| Crystal | Symmetry | Case | Functional | Remark | Quadrupole coupling eQVzz/h of ⁹¹Zr [MHz] |
|---|---|---|---|---|---|
| m-zirconium(IV) oxide | - | Ir_Zr, charge -2, spin 1/2, about C1 symmetry, nucleus: Zr with 7 O at 2.06 to 2.29 Å and 1 Ir at 2.83 Å, 2.83 Å from the atom with the most spin | PBEsol on HSE06 geometries | not checked against measurements; this charge is never the stable one | -19.3 |
| monoclinic HfO2 | P21/c | Nb on Hf's site next to Zr on Hf's site, charge -1, spin 1, about C1 symmetry, nucleus: Zr with 7 O at 1.99 to 2.28 Å, part of the defect, 3.92 Å from the atom with the most spin | PBEsol on HSE06 geometries | not checked against measurements | -30.3 |